titanium nitride (Fm-3m) was studied in DFT (r2SCAN) (remark: not checked against measurements), where its area-normalized bulk ballistic conductance G_bal/A along [100] at 300 K equals 1.13 ×10¹⁵ S/m².

the reaction cyclo[C(CHC)CH(O)CCHCHCH]* → cyclo[C(CHC)CCHCHCCH(O)]* + H* on Ru(10-15) was studied in r2SCAN+rVV10//rev-vdW-DF2 (remark: the same calculation in rev-vdW-DF2 missed its lab check), where its barrier height from the adsorbed reactant to the transition state equals 0.76 eV.